{"formula": "(111) Mo2SiO8 surface", "sg": "P2/c, No. 13", "xc": "r2SCAN", "surface energy per unit area [J/m2]": 0.30}
{"formula": "ordered In0.5Al0.5N", "sg": "Pmc21, No. 26", "xc": "r2SCAN", "maximum directional lattice thermal conductivity at 300 K from the Boltzmann transport equation with r2SCAN [W m-1 K-1]": 97.33}
{"formula": "Cu2ZnSiSe4", "sg": "I-42m, No. 121", "case": "temperature: 300", "xc": "Boltzmann equation in PET-MAD, on a structure that the potential relaxed and DFT didn't", "wave-like tunneling fraction of κL at 300 K from the Boltzmann transport equation with a machine learning potential [%]": 2.45, "Γ_4ph/Γ_total of heat-carrying modes (300 K, BTE, ML potential) [%]": 14.2, "mean free path above which phonons carry half of the heat at 300 K (Boltzmann transport, machine-learned potential) [nm]": 135.6, "phonon thermal conductivity along a at 300 K from the BTE with MLIP force constants [W m-1 K-1]": 4.76, "lattice thermal conductivity along the b axis at 300 K from the Boltzmann transport equation with a machine-learning potential [W m-1 K-1]": 4.76, "lattice thermal conductivity along the c axis at 300 K (BTE, MLIP) [W m-1 K-1]": 4.71}
{"formula": "Cr2TeO6", "sg": "P42/mnm, No. 136", "xc": "r2SCAN+U", "theoretical density [g/cm3]": 5.79, "E_compound − E_competing phases [meV atom⁻¹]": -124}